Simulation summary

Ba₂V₂Se₂OF₂ (I4/mmm, #139), -0.75% uniaxial strain along [100] by r2SCAN (remark: not the ground state) => calculated bandgap energy 0.30 eV
Hf3NbCN3 (P4/mmm) by HISS => calculated bandgap energy 0.00 eV